Simulation summary

According to hybrid DFT (HSE06), InAl2N3 (indium aluminum nitride) in #71 has a calculated band gap of 3.8 eV.
According to vdW-DF-C09, Mg2CdZn2Se5 in Imm2 has a calculated band gap of 1.5 eV.
According to DFT (r2SCAN), CSi3 in #115 (+1.5% shear strain between [100] and [001]) has a calculated band gap of 0.0 eV.
At the SCAN level, A15 Mo3Ga in Pm-3n (+2% biaxial strain in the (001) plane) shows a calculated band gap of 0.0 eV. In the lab, unstrained Mo3Ga (A15, Pm-3n) shows a band gap of 0 eV (a metal, no gap).